ferroelectric Pca2_1 Hf0.5Zr0.5O2(001) film sandwiched between W(110) electrodes under short-circuit conditions, t = 8 cation layers, ordered alloy, εxx = εyy = +1%, bcc W strained to film, monodomain, abrupt interfaces, P = 0 for cubic fluorite / LDA on r2SCAN+rVV10 geometries (remark: the same calculation in r2SCAN+rVV10 missed its lab check; includes any change in the interface's bonding) / change in the electron barrier on polarization switching (pointing away from the electrode minus toward it): -0.26 eV
amorphous InGaZnO_x (In/Ga/Zn molar ratio 4/1/1), In atom (bonded to 6 O; 3.60 Å from the defect) at interstitial H (charge -1; as H on metal; nearest metals In at 1.7 Å, In at 2.1 Å, In at 3.1 Å, Ga at 3.2 Å and Ga at 3.4 Å) / r²SCAN (remark: not checked against measurements; a learned potential made the glass; usually not the lowest form at this charge; without the cell's charged background, about 0.2 eV higher per unit of positive charge; with the core hole its sign may differ) / initial-state In 1s binding-energy shift (relative to its element's mean in the defect-free film): 0.10 eV / initial-state In 1s binding-energy shift (relative to the same atom without the defect): -0.05 eV
nitrogen substituting for oxygen in amorphous indium gallium zinc oxide (In:Ga:Zn = 1:2:1), q = 0, bond distances in Å: N-Zn 1.90, N-Zn 1.93, N-In 2.05 / r²SCAN (remark: a learned potential made the glass) / Bader charge of that N: -1.07 e
2H-WSe2 (space group P63/mmc), tantalum substitutional on tungsten, 2H polytype, at the measured lattice, charge -1, atom: Se with 2 W at 2.53 Å and 1 Ta at 2.56 Å, 2.6 Å from the defect / PBEsol ΔSCF on r2SCAN geometries (remark: such values missed their lab check, which had only other elements) / core-level Se 3d binding-energy shift (relative to the perfect crystal): -0.58 eV
bare WC(0001), ending in W, HfCl4 adsorbed, 10 Pa gas pressure, 0.88 nm² cell / transition-state theory on r2SCAN+rVV10 (remark: not checked against measurements; a lower, reacted state exists; the adsorbed molecule has a nearly broken bond) / log10 of the equilibrium fractional coverage by the intact molecule, ignoring reactions (250 °C): 0.0
Al2Y (space group Fd-3m), randomly placed Y atoms on Al sites, 5.9 per 100 lattice sites, or 9% of the Al sites / r2SCAN on PBEsol geometries / density of states at the Fermi level: 0.53 states/(eV atom)
slab model of the antipolar orthorhombic Pbca HfO2 (011) surface (free-standing, 7 cation layers), pristine surface, indexed using lattice parameters 10.0, 5.2 and 5.0 Å / r2SCAN+rVV10 (remark: not checked against measurements) / mean bond length in cation layer 1 (counted from the surface, mean of both faces): 2.036 Å / mean bond length in cation layer 2 (counted from the surface, mean of both faces): 2.124 Å / mean bond length in cation layer 3 (counted from the surface, mean of both faces): 2.137 Å / mean bond length in cation layer 4 (counted from the surface, mean of both faces): 2.137 Å
Ru(0001), with a quarter layer of O in hcp hollows (2×2), C atom (in C6H14NSi; bonded to 3 H and C; one of 4 alike) of reacted SiH3(NiPr2) (split into C6H14NSi (on O and Ru) and 3 × H (on Ru)), coverage 0.99 per nm² / RPBE ΔSCF on r2SCAN+rVV10 geometries (remark: its lab check passed, but had no case like this; other products may be lower; the hole is probably overscreened in this small cell) / core-level C 1s binding energy (from the Fermi level, calibrated to one measured line): 284.61 eV
neutral Si atom interacting with a neutral Lu atom in vacuum, lowest electronic state found, unrestricted calculation / scalar-relativistic r2SCAN / net number of unpaired spins (0.6 Å apart): 3 / net number of unpaired spins (0.7 Å apart): 3 / net number of unpaired spins (0.8 Å apart): 3 / net number of unpaired spins (0.9 Å apart): 3 / net number of unpaired spins (1 Å apart): 1 / net number of unpaired spins (1.1 Å apart): 1
hydroxyl-covered wurtzite-type ZnO(0001) bearing 5.6 bridge-bonded OH groups per square nanometer, surface Zn atom (bonded to 3 O, and to O of the adsorbate; 1.3 Å below the adsorbate-free surface's top heavy atom) beside reacted acetic acid (split into C2H3O2 (on Zn) and H (on O)), adsorbate coverage of 0.92 per nm² / r2SCAN ΔSCF on r2SCAN+rVV10 geometries (remark: the slab has an unscreened polarization field; the slab's own field lowers the top's lines by roughly 0.2 eV against the substrate's; other products may be lower) / core-level Zn 2p3/2 binding-energy shift (relative to the substrate's own line): 0.12 eV / initial-state part of the Zn 2p3/2 shift (relative to the substrate's own line): -0.03 eV
hydroxylated (0001) surface of α-Al2O3 with a bridging OH density of 15.3 nm⁻², F atom (in F4HMoO; bonded to Mo) of the adsorbed product of the step O-MoF5* + H2O → O-MoF4(OH)* + HF (earlier: MoF6 binds at O-H and loses F as HF), adsorbate coverage of 0.73 per nm² / r2SCAN on r2SCAN+rVV10 geometries (remark: the product may have lower forms; less sure, as electrons probably drifted into a level that the hole pulls down) / Bader charge of F (with the core hole, counting its charge): 0.04 e / adsorbate's gain of Bader electrons with the core hole (which overstates the charge transfer): 0.40
InGaZnO4:Sb (R3m, 11.1% substitution on the Zn site, [Sb] = 1.4×10²¹ cm⁻³), layered Ga/Zn ordering, periodically repeated neutral impurities, r2SCAN lattice of the pure host crystal, spin-orbit coupling not included / HSE06 on r2SCAN geometries (remark: not checked against measurements) / shift of the valence band edge on doping (aligned at the host's cores): -0.150 eV / spectral weight kept by the valence band edge: 73 % / share of the valence band edge on Sb: 0.2 % / shift of the conduction band edge on doping (aligned at the host's cores): 0.336 eV / spectral weight kept by the conduction band edge: 66 % / share of the conduction band edge on Sb: 11 %